KHgAsSe3 (P21/m); r2SCAN+rVV10; 3p-projected electron count per K site in the occupied bands 6.0; occupied K 3p band center relative to the valence band maximum -13.70 eV; 5d-projected electron count per Hg site in the occupied bands 10; occupied Hg 5d band center relative to the valence band maximum -6.55 eV; 4s-projected electron count per As site in the occupied bands 1.9; occupied As 4s band center relative to the valence band maximum -10.02 eV
Ba5Au2O8 (I4/mmm); r2SCAN shifted to the HSE06 gap; refractive index at 589 nm (E ⊥ c) 2.26; index of refraction along c at a wavelength of 589 nm 2.01
Mg2Pd3Sn2 (R3m); DFT (r2SCAN); Pd-4d N(EF) per eV per Pd atom 0.25; Sn-5s N(EF) per eV per Sn atom 0.083; Sn-5p N(EF) per eV per Sn atom 0.62
Cs2TlTaO4 (Imm2); DFT (r2SCAN); electron effective mass m* 1.00 m₀
CaMgPt2Si2 (P-3m1); DFT (r2SCAN); 5d-projected electron count per Pt site in the occupied bands 9.1; DOS-weighted average of E − EF over occupied Pt 5d states -4.00 eV; 3p-projected electron count per Si site in the occupied bands 3.3; DOS-weighted average of E − EF over occupied Si 3p states -3.60 eV
PdPtAgSb (F-43m); DFT (r2SCAN); E_f -0.22 eV per atom
Fe2Ni8Si (C2/m); hybrid DFT (HSE06); theoretical bandgap 0.00 eV
ordered NiGe0.5Si0.5 (P21/m); DFT (r2SCAN); lightness in the CIE L*a*b* color space 78; color coordinate a* -1; b* 5; C* value in CIELAB color space 5